Br₂MnO₂Ti (#25) / PBE+D2 (remark: doubtful: it includes the strain energy of another functional's geometry) / enthalpy of formation -1.90 eV atom⁻¹
GaIn₄N₅ (#44) / LDA / enthalpy of formation -0.29 eV atom⁻¹
K₂NbO₆Ta (#160) / PBE / enthalpy of formation -2.69 eV atom⁻¹
HgNSr (#131) / PBEsol / enthalpy of formation -0.36 eV atom⁻¹
CdO₂Sn (#129) / PBE+D3(BJ) / enthalpy of formation -1.04 eV atom⁻¹
Al₃GaPd₄ (#146) / r²SCAN / enthalpy of formation -0.87 eV atom⁻¹
B₂NP (#187) / rev-vdW-DF2 / enthalpy of formation 0.11 eV atom⁻¹
In4PbSi (R3m) / PBEsol / enthalpy of formation 0.18 eV atom⁻¹
gallium niobate (GaNbO₄) (#14) / r²SCAN / enthalpy of formation -2.41 eV atom⁻¹
Al₂MoTi (#156) / PET-MAD-S 1.6 (machine-learned potential) / enthalpy of formation -0.01 eV atom⁻¹
N₄Nb₃Ta (#25) / PET-OMat-S (machine-learned potential) / enthalpy of formation -1.16 eV atom⁻¹
PdPt₃Si₈Ti₄ (#6) / BLYP (remark: doubtful: it includes the strain energy of another functional's geometry) / enthalpy of formation -0.31 eV atom⁻¹